First-principles data

| Compound | Symmetry | Theory | Result |
|---|---|---|---|
| HfRuIr2 | #123 | r²SCAN | maximum ρλ over the transport axes 6.41 ×10⁻¹⁶ Ω m² |
| Ti3Mn5B2 | #127 | r²SCAN | maximum ρλ over the transport axes 47.0 ×10⁻¹⁶ Ω m²; degree of transport spin polarisation 49 % |
| CaIrSi | #129 | r²SCAN | maximum ρλ over the transport axes 18.3 ×10⁻¹⁶ Ω m² |
| BiZrS2 | #166 | r²SCAN | maximum ρλ over the transport axes 19.1 ×10⁻¹⁶ Ω m² |
| Sc3Zn3Al | #44 | r²SCAN | maximum ρλ over the transport axes 27.8 ×10⁻¹⁶ Ω m²; degree of transport spin polarisation -8 % |
| AgCu4F8 | #12 | r²SCAN+U | maximum ρλ over the transport axes 371 ×10⁻¹⁶ Ω m²; degree of transport spin polarisation -100 % |
| Y3Sc | #187 | r²SCAN | maximum ρλ over the transport axes 25.9 ×10⁻¹⁶ Ω m²; degree of transport spin polarisation 30 % |
| La2Pt4Al5 | #69 | r²SCAN | maximum ρλ over the transport axes 31.3 ×10⁻¹⁶ Ω m² |
| SrCaPd5Ge2 | #123 | r²SCAN | maximum ρλ over the transport axes 17.3 ×10⁻¹⁶ Ω m² |
| Hf2Zr3TaN6 | #12 | r²SCAN | maximum ρλ over the transport axes 8.59 ×10⁻¹⁶ Ω m² |
| SrPd4Sn2 | I4/mcm | r²SCAN | maximum ρλ over the transport axes 21.3 ×10⁻¹⁶ Ω m² |
| Ti2Co3Ge | P63/mmc | r²SCAN | maximum ρλ over the transport axes 16.8 ×10⁻¹⁶ Ω m²; degree of transport spin polarisation 0.0 % |
| YPdGe3 | #65 | r²SCAN | maximum ρλ over the transport axes 63.6 ×10⁻¹⁶ Ω m² |
| Mg4Pd3Ag | #166 | r²SCAN | maximum ρλ over the transport axes 9.67 ×10⁻¹⁶ Ω m² |
| Nb2RuPd6 | #12 | r²SCAN | maximum ρλ over the transport axes 16.6 ×10⁻¹⁶ Ω m² |
| HfZr3Ni2 | #99 | r²SCAN | maximum ρλ over the transport axes 15.1 ×10⁻¹⁶ Ω m² |
| Ag2Ni2PtO6 | C2/m | r²SCAN+U | maximum ρλ over the transport axes 46.3 ×10⁻¹⁶ Ω m²; degree of transport spin polarisation 100 % |
| Ti2Nb3Al3 | #47 | r²SCAN | maximum ρλ over the transport axes 17.5 ×10⁻¹⁶ Ω m² |
| Sc2CoRu5B2 | #127 | r²SCAN | maximum ρλ over the transport axes 40.6 ×10⁻¹⁶ Ω m² |
| YRh2In5 | Immm | r²SCAN | maximum ρλ over the transport axes 23.1 ×10⁻¹⁶ Ω m² |
| NaZr2AsTe2 | R-3m | r²SCAN+rVV10 | maximum ρλ over the transport axes 320 ×10⁻¹⁶ Ω m² |
| YRh4Ga3 | #166 | r²SCAN | maximum ρλ over the transport axes 44.8 ×10⁻¹⁶ Ω m² |
| Sr3RhP2 | #62 | r²SCAN+rVV10 | maximum ρλ over the transport axes 732 ×10⁻¹⁶ Ω m² |
| RuRhPt | #59 | r²SCAN | maximum ρλ over the transport axes 7.52 ×10⁻¹⁶ Ω m² |
| Ti3Ga2Al3 | Pmmm | r²SCAN | maximum ρλ over the transport axes 17.6 ×10⁻¹⁶ Ω m² |
| La4Al | #87 | r²SCAN | maximum ρλ over the transport axes 19.3 ×10⁻¹⁶ Ω m² |
| MoFe2Rh5 | #139 | r²SCAN | maximum ρλ over the transport axes 44.1 ×10⁻¹⁶ Ω m² |
| Hf6C5O | #12 | r²SCAN | maximum ρλ over the transport axes 16.7 ×10⁻¹⁶ Ω m² |
| VFe2B4 | #71 | r²SCAN | maximum ρλ over the transport axes 28.1 ×10⁻¹⁶ Ω m² |
| RbYCuSe3 | #11 | r²SCAN+rVV10 | maximum ρλ over the transport axes 185 ×10⁻¹⁶ Ω m² |
| ScNi2Zn | I4/mmm | r²SCAN | maximum ρλ over the transport axes 7.27 ×10⁻¹⁶ Ω m² |
| Hf2BBi | R-3m | r²SCAN | maximum ρλ over the transport axes 22.5 ×10⁻¹⁶ Ω m² |